Computed values

compound & case & functional & remark & standard deviation over sites of the formation energy (charge +1) [eV] & standard deviation over sites of the formation energy (charge -1, counting only the hydride at -1) [eV] \\
\hline
interstitial H in amorphous In-Ga-Zn-O with an In:Ga:Zn atomic ratio of 2:1:3 & electron chemical potential at the CBM, ½H₂ as the reservoir & HSE06 hybrid DFT & a learned potential made the glass; not checked against measurements & 0.22 & 0.31 \\